DFT results

[r2SCAN with semicore states] amorphous Ga-Zn oxide (Ga:Zn = 5:1), O atom (bonded to 4 Ga at 1.85 to 2.13 Å) (the higher in coupling of 2 such), defect-free, quenched sample 8 (remark: such values missed their lab check; a learned potential made the glass): ¹⁷O C_Q = 2.29 MHz